1. amorphous Al2O3 with 7.2 F per nm², reaction SiMe3(NMe2) → SiMe3* + NMe2* (SiMe3(NMe2) = (dimethylamino)trimethylsilane), 1.11 nm² cell: ωB97M-V//r2SCAN+rVV10 (remark: r2SCAN+rVV10 missed its lab check on barriers; one patch of a glass that a learned potential made; the slab has a lower form) E_a from the adsorbed state 2.13 eV, E_TS relative to the separated reactants 0.13 eV
2. single Mo atom on free-standing ML 1T-SnS₂ with a top-bottom S vacancy pair at the shortest possible separation: RPBE on r2SCAN+rVV10 geometries (remark: the same calculation in r2SCAN+rVV10 missed its lab check) E_TS (through-sheet penetration, free atom = 0) -3.29 eV, E_TS for penetration vs. adatom on the pristine sheet 0.37 eV
3. F loss from HfHF₃⁺ to give HfHF₂⁺ in the gas phase: ωB97M-V//ωB97X-D3(BJ) (remark: not checked against measurements) energy of dissociation at 0 K 3.63 eV
4. cyclo[CCHCHCHCHCH](ads) + O(ads) → cyclo[CCCHCHCHCH](ads) + OH(ads) on Ir(111): RPBE//rev-vdW-DF2 reaction barrier referenced to the separately adsorbed reactants 1.52 eV